Calculated properties

crystal; symmetry; system; functional; remark; substitutional energy [eV]
MgBi; P-6m2; In substituting for Bi, under +1% of biaxial strain in the (0001) plane, 1 in 18; DFT-r2SCAN; doubtful: it includes the strain energy of another functional's geometry; -0.36
PbSiGe2; R3m, rhombohedral; Sb on the Ge site (next to 1 Pb and 3 Si), 1 of 14 replaced; DFT-PBE; -; 0.26